Simulation summary

* diaboleite (Pb2Cu(OH)4Cl2): r2SCAN+U+rVV10 average spin moment ms per Cu site including the moments it induces 1 μ_B
* Ag2AuV3S6 (P-62m, no. 189): r2SCAN (remark: With all its spins parallel, the crystal lies 14 meV per spin above this order in r2SCAN, which is far less than in the model. So its spins don't follow the model, and none of these values can be relied on) average spin moment ms per V site including the moments it induces 0.49 μ_B
* Ba2MnSi2O7 (C2/c): r2SCAN+U average spin moment ms per Mn site including the moments it induces 5 μ_B
* K3Cu2Cl6 (Immm): r2SCAN average spin moment ms per Cu site including the moments it induces 0.29 μ_B
* Ba2FeInO6 (P4/mmm): r2SCAN average spin moment ms per Fe site including the moments it induces 3.45 μ_B
* La4CoAl (F-43m, no. 216): r2SCAN average spin moment ms per Co site including the moments it induces 0.68 μ_B
* Cs2MnI2Br4 (I4/mmm, no. 139): r2SCAN+U+rVV10 average spin moment ms per Mn site including the moments it induces 3 μ_B
* CsVP2S7 (C2): r2SCAN average spin moment ms per V site including the moments it induces 2 μ_B
* Rb2NbCl4F2 (C2/m, no. 12): r2SCAN+rVV10 average spin moment ms per Nb site including the moments it induces 1 μ_B
* CaV2O5 (Cmcm): r2SCAN+U average spin moment ms per V site including the moments it induces 1 μ_B
* Ra2LuMoO6 (Immm): r2SCAN+U average spin moment ms per Mo site including the moments it induces 1 μ_B
* CaFe2AsP (I4mm, no. 107): r2SCAN average spin moment ms per Fe site including the moments it induces 2.65 μ_B
* GdV(PO4)2 (C2, no. 5): r2SCAN+U average spin moment ms per Gd site including the moments it induces 7 μ_B, average spin moment ms per V site including the moments it induces 2 μ_B
* HoCr4Al8 (I4/mmm): r2SCAN average spin moment ms per Cr site including the moments it induces 2.96 μ_B
* V3MnRu2 (P4/mmm, no. 123): r2SCAN average spin moment ms per Mn site including the moments it induces 2.17 μ_B
* TlMnScSe3 (Cmcm): r2SCAN average spin moment ms per Mn site including the moments it induces 4.84 μ_B
* KNiAsO4 (R-3, no. 148): r2SCAN+U average spin moment ms per Ni site including the moments it induces 2 μ_B
* Li7IrO6 (R3): r2SCAN average spin moment ms per Ir site including the moments it induces 1.92 μ_B
* HoFe2Si2 (I4/mmm, no. 139): r2SCAN average spin moment ms per Fe site including the moments it induces 2.49 μ_B
* Li2CoO3 (C2/m, no. 12): r2SCAN+U average spin moment ms per Co site including the moments it induces 1 μ_B
* Cr2Rh3Zn (Pmmm): r2SCAN (remark: With all its spins parallel, the crystal lies 78 meV per spin above this order in r2SCAN, which is far less than in the model. So its spins don't follow the model, and none of these values can be relied on) average spin moment ms per Cr site including the moments it induces 2.55 μ_B
* MoIrSi (Pnma, no. 62): r2SCAN average spin moment ms per Mo site including the moments it induces 0.80 μ_B
* Sr3NiScO6 (C2/c, no. 15): r2SCAN+U average spin moment ms per Ni site including the moments it induces 1 μ_B
* CaNi2O4 (P-1): r2SCAN+U average spin moment ms per Ni site including the moments it induces 1 μ_B